formula; space group; system; functional; volume per atom [Å^3/atom]
tetragonal LaBi2O4Br; P4/mmm; +1.6% uniaxial strain along [100]; WC; 18.4